First-principles data

We ran r2SCAN shifted to the HSE06 gap on MgZn2CrN4 (space group Pmn21) and found that its calculated offset of the absorption onset above the band gap is 0.41 eV, its direct absorption edge (α = 10 μm⁻¹) is 2.71 eV, its direct-transition absorption coefficient α(589 nm) is 0.00 per μm and its ideal PCE at 0.5 μm absorber thickness (direct transitions only) is 8.0 %.